DFT results

crystal & space group & case & theory & remark & result \\
\hline
trigonal In$_4$Li$_5$ & P$\bar{3}$m1, No. 164 & r2SCAN structure & HSE06 hybrid DFT & - & ρλ along the a axis at constant λ 24.6 ×10⁻¹⁶ Ω m²; (ρ₀λ)_c, constant mean free path 24.2 ×10⁻¹⁶ Ω m²; product of bulk resistivity and electron mean free path ρ$_{0λ}$ (constant λ, conductivity averaged over directions) 24.5 ×10⁻¹⁶ Ω m² \\
Pd2Ga & Pnma & r2SCAN structure, axes b < a < c & GGA-PBEsol & - & ρλ along the a axis at constant λ 21.8 ×10⁻¹⁶ Ω m²; ρλ along the b axis at constant λ 11.4 ×10⁻¹⁶ Ω m²; (ρ₀λ)_c, constant mean free path 10.7 ×10⁻¹⁶ Ω m²; product of bulk resistivity and electron mean free path ρ$_{0λ}$ (constant λ, conductivity averaged over directions) 13.2 ×10⁻¹⁶ Ω m² \\
tetragonal MgPPt$_5$ & P4/mmm, No. 123 & r2SCAN structure & GGA-PBEsol & - & ρλ along the a axis at constant λ 15.1 ×10⁻¹⁶ Ω m²; (ρ₀λ)_c, constant mean free path 14.7 ×10⁻¹⁶ Ω m²; product of bulk resistivity and electron mean free path ρ$_{0λ}$ (constant λ, conductivity averaged over directions) 15.0 ×10⁻¹⁶ Ω m² \\
tetragonal Ge$_2$InLa$_2$ & P4/mbm, No. 127 & r2SCAN structure & LAK & - & ρλ along the a axis at constant λ 33.5 ×10⁻¹⁶ Ω m²; (ρ₀λ)_c, constant mean free path 15.1 ×10⁻¹⁶ Ω m²; product of bulk resistivity and electron mean free path ρ$_{0λ}$ (constant λ, conductivity averaged over directions) 23.8 ×10⁻¹⁶ Ω m² \\
TlMo6Se8 & R-3 & r2SCAN structure & LAK & - & ρλ along the a axis at constant λ 53.7 ×10⁻¹⁶ Ω m²; (ρ₀λ)_c, constant mean free path 46.2 ×10⁻¹⁶ Ω m²; product of bulk resistivity and electron mean free path ρ$_{0λ}$ (constant λ, conductivity averaged over directions) 51.0 ×10⁻¹⁶ Ω m² \\
orthorhombic Ge$_2$Zr & Cmcm, No. 63 & r2SCAN structure, axes c < a < b & LAK & - & ρλ along the a axis at constant λ 20.6 ×10⁻¹⁶ Ω m²; ρλ along the b axis at constant λ 55.3 ×10⁻¹⁶ Ω m²; (ρ₀λ)_c, constant mean free path 18.2 ×10⁻¹⁶ Ω m²; product of bulk resistivity and electron mean free path ρ$_{0λ}$ (constant λ, conductivity averaged over directions) 24.7 ×10⁻¹⁶ Ω m² \\
MoZn7 & Fm-3m & r2SCAN structure & r2SCAN meta-GGA & - & product of bulk resistivity and electron mean free path, ρ₀λ, for constant mean free path 16.5 ×10⁻¹⁶ Ω m² \\
cubic Pt$_2$ScSn & Fm$\bar{3}$m, No. 225 & r2SCAN structure & LAK & the lattice has imaginary phonons at 295 K in one or more functionals & product of bulk resistivity and electron mean free path, ρ₀λ, for constant mean free path 10.2 ×10⁻¹⁶ Ω m² \\
Lu5Si3 & P63/mcm & r2SCAN structure & r2SCAN meta-GGA & - & ρλ along the a axis at constant λ 38.7 ×10⁻¹⁶ Ω m²; (ρ₀λ)_c, constant mean free path 30.4 ×10⁻¹⁶ Ω m²; product of bulk resistivity and electron mean free path ρ$_{0λ}$ (constant λ, conductivity averaged over directions) 35.5 ×10⁻¹⁶ Ω m² \\
orthorhombic C$_2$LaNi & Amm2, No. 38 & r2SCAN structure, axes a < b < c & r2SCAN meta-GGA & - & ρλ along the a axis at constant λ 12.0 ×10⁻¹⁶ Ω m²; ρλ along the b axis at constant λ 17.8 ×10⁻¹⁶ Ω m²; (ρ₀λ)_c, constant mean free path 25.0 ×10⁻¹⁶ Ω m²; product of bulk resistivity and electron mean free path ρ$_{0λ}$ (constant λ, conductivity averaged over directions) 16.7 ×10⁻¹⁶ Ω m² \\
L12 Pt$_3$Y & - & r2SCAN structure & HSE06 hybrid DFT & - & product of bulk resistivity and electron mean free path, ρ₀λ, for constant mean free path 11.6 ×10⁻¹⁶ Ω m² \\
monoclinic Ga$_5$Pd$_{13}$ & C2/m, No. 12 & r2SCAN structure, axes b < c < a & LAK & - & product of bulk resistivity and electron mean free path ρ$_{0λ}$ (constant λ, conductivity averaged over directions) 21.0 ×10⁻¹⁶ Ω m² \\